According to r2SCAN with spin–orbit coupling + Boltzmann transport with a constant mean free path, AlCuY (space group No. 189) (r2SCAN structure) (remark: the same calculation in r2SCAN missed its lab check) has a Hall carrier concentration n$_H$ at 295 K (from the magnitude of the mean R$_H$) of 5.36 ×10²² cm⁻³ and a Hall mobility per nm of mean free path at 295 K of 0.796 cm²/Vs.
According to LAK on r2SCAN geometries, a Ga atom (neighbours O at 1.84, 1.87, 1.91 and 1.93 Å; nearest metal Ga at 2.94 Å; 1.76 Å from the defect) at an O vacancy (charge +1; the missing O was bonded to 3 Ga; nearest metals Ga at 1.7 Å, Ga at 1.8 Å, Ga at 2.1 Å, Ga at 3.1 Å and Ga at 3.1 Å) in amorphous-phase Ga$_2$O$_3$ (remark: not checked against measurements; a learned potential made the glass; the isotropic part lacks core polarization; this form is never the stable one in HSE06) has an isotropic ⁶⁹Ga hyperfine interaction A$_{iso}$ of 232 MHz, a smallest-magnitude principal component of the ⁶⁹Ga HFC tensor of 219 MHz, a gallium-69 principal hyperfine parameter A of intermediate magnitude of 219 MHz and a principal ⁶⁹Ga HFCC (largest in magnitude) of 257 MHz.
At the DFT (r2SCAN) level, W on In's site next to interstitial F in InGaZnO4 (space group P2/m) (Ga and Zn ordered in rows, charge +2, on the In site with 6 O at 2.17 to 2.23 Å, atom: W with 6 O at 1.75 to 2.09 Å, part of the defect) shows a QTAIM atomic charge of W in the ground state of 3.01 e.
According to rev-vdW-DF2, Ti(NH)I$_2$ on the mixed nitrogen/titanium-terminated TiN (100) surface (remark: this method missed its lab check) has a ΔE$_{form}$ (ref. Ti(s), HI(g), NH$_3$(g), H$_2$(g)) of -5.14 eV.